LAK on r2SCAN geometries gives an O atom (bonded to 3 In and 1 Zn; 2.91 Å from the defect) at interstitial H (charge -1; as a hydroxyl; nearest metals In at 2.5 Å, In at 2.5 Å, In at 2.6 Å, Zn at 2.9 Å and Ga at 3.1 Å) in am-InGaZnO₄ (remark: such values missed their lab check; a learned potential made the glass; metals trap two of the electrons, and in HSE06 such forms are almost never as stable as charge +1; includes a lasting rearrangement of the glass) a ¹⁷O quadrupolar coupling constant C_Q of 2.14 MHz.
LAK on r2SCAN geometries predicts that an O atom (of a hydroxyl; neighbours Ga at 2.05 Å (which has 4 O), Zn at 2.07 Å (4 O), In at 2.28 Å (5 O); H at 0.970 Å; 0.97 Å from the defect) at interstitial H (charge -1; as a hydroxyl; nearest metals Ga at 2.3 Å, Zn at 2.3 Å, In at 2.6 Å, Ga at 2.8 Å and Ga at 3.0 Å) in In-Ga-Zn oxide (amorphous, 1:2:1 metal atomic ratio) (remark: such values missed their lab check; a learned potential made the glass; it may ionize in a larger cell; metals trap two of the electrons, and in HSE06 such forms are almost never as stable as charge +1) has a ¹⁷O quadrupolar coupling constant C_Q of -6.33 MHz and an asymmetry η_Q of the quadrupole coupling tensor of 0.25.
HSE06 on r2SCAN geometries gives an O atom (bonded to 1 In and 2 Ga at 1.84 to 2.10 Å) (the lower in coupling of 2 such) in amorphous In-Ga oxide (In:Ga = 1:5) (defect-free, quenched sample 2) (remark: such values missed their lab check; a learned potential made the glass) a ¹⁷O quadrupolar coupling constant C_Q of 3.23 MHz.
DFT (r2SCAN) predicts that an O atom (bonded to 1 In, 1 Ga and 1 Zn; 2.98 Å from the defect) at an O vacancy holding one H (charge +1; as H on metal; the missing O was bonded to 1 In, 1 Ga and 2 Zn; nearest metals Zn at 2.0 Å, Zn at 2.0 Å, Ga at 2.2 Å, In at 2.9 Å and Zn at 3.1 Å) in In-Ga-Zn oxide (amorphous, 2:1:2 metal atomic ratio) (remark: such values missed their lab check; a learned potential made the glass; includes a lasting rearrangement of the glass) has a ¹⁷O quadrupolar coupling constant C_Q of 5.02 MHz and an asymmetry η_Q of the quadrupole coupling tensor of 0.06.
HSE06 on r2SCAN geometries predicts that an O atom (bonded to 3 Ga at 1.82 to 1.95 Å) (the higher in coupling of 2 such) in am-Ga₂O₃ (quenched structure 2, no defects) (remark: such values missed their lab check; a learned potential made the glass) has a ¹⁷O quadrupolar coupling constant C_Q of 6.03 MHz.
LAK on r2SCAN geometries gives an O atom (bonded to 2 In and 1 Ga at 1.83 to 2.17 Å) in amorphous oxide of In and Ga in the atomic ratio 3:1 (quenched structure 1, no defects) (remark: such values missed their lab check; a learned potential made the glass) a ¹⁷O quadrupolar coupling constant C_Q of 4.72 MHz.
HSE06 on r2SCAN geometries gives an O atom (bonded to 2 In, 1 Ga and 1 Zn; 3.29 Å from the defect) at an O vacancy (charge 0; the missing O was bonded to 2 In and 1 Ga; nearest metals In at 1.7 Å, In at 2.3 Å, Ga at 2.4 Å, Ga at 3.1 Å and Zn at 3.5 Å) in In-Ga-Zn oxide (amorphous, 3:1:2 metal atomic ratio) (remark: such values missed their lab check; a learned potential made the glass; it may ionize in a larger cell; the sign means little, as η is near 1) a ¹⁷O quadrupolar coupling constant C_Q of 1.91 MHz.
LAK on r2SCAN geometries predicts that an O atom (bonded to 4 In; 3.96 Å from the defect) at interstitial H (charge +1; as a hydroxyl; nearest metals Zn at 2.5 Å, In at 2.5 Å, In at 2.6 Å, Ga at 2.7 Å and In at 3.1 Å) in In-Ga-Zn oxide (amorphous, 2:1:1 metal atomic ratio) (remark: such values missed their lab check; a learned potential made the glass) has a ¹⁷O quadrupolar coupling constant C_Q of -1.60 MHz.
DFT (r2SCAN) predicts that an O atom (bonded to 1 In, 1 Ga and 1 Zn at 1.88 to 2.06 Å) in In-Ga-Zn oxide (amorphous, 3:1:1 metal atomic ratio) (quenched structure 1, no defects) (remark: such values missed their lab check; a learned potential made the glass) has a ¹⁷O quadrupolar coupling constant C_Q of 3.02 MHz and an asymmetry η_Q of the quadrupole coupling tensor of 0.86.
r2SCAN with semicore states predicts that an O atom (bonded to 4 Zn at 1.93 to 2.06 Å) in amorphous oxide of Ga and Zn in the atomic ratio 1:5 (quenched structure 1, no defects) (remark: such values missed their lab check; a learned potential made the glass) has a ¹⁷O quadrupolar coupling constant C_Q of 3.34 MHz.
HSE06 on r2SCAN geometries predicts that an O atom (bonded to 3 In and 1 Zn at 2.02 to 2.30 Å) in In-Ga-Zn oxide (amorphous, 3:2:1 metal atomic ratio) (quenched structure 1, no defects) (remark: such values missed their lab check; a learned potential made the glass; the sign means little, as η is near 1) has a ¹⁷O quadrupolar coupling constant C_Q of 2.21 MHz.
HSE06 on r2SCAN geometries gives an O atom (bonded to 1 In, 1 Ga and 1 Zn; 2.76 Å from the defect) at interstitial H (charge +1; as a hydroxyl; nearest metals Zn at 2.5 Å, Zn at 2.6 Å, In at 2.7 Å, In at 2.8 Å and Ga at 2.9 Å) in In-Ga-Zn oxide (amorphous, 1:1:2 metal atomic ratio) (remark: such values missed their lab check; a learned potential made the glass; includes a lasting rearrangement of the glass) a ¹⁷O quadrupolar coupling constant C_Q of 4.30 MHz.